PBE0-D3(BJ)//ωB97X-D3(BJ) run on gas-phase ion-pair formation e⁻ + PHMe2 → PMe2⁺ + H⁻ + e⁻ (remark: not checked against measurements) finished: 0 K thermochemical threshold energy = 10.62 eV